Simulation summary

formula, symmetry, system, functional, theoretical band gap [eV]
CdHg4SSe4, I-4m2, -, DFT-HSE06, 0.20
Ca2 Mg2 S1 Se3, Amm2, -, DFT (LDA), 2.42
Au1 Ba1 Na1 Se1 Te1, P2, [010] axis strained uniaxially by -0.8%, M05-2X, 5.00
TaAuAl, I4mm, -, DFT-HSE06, 0.00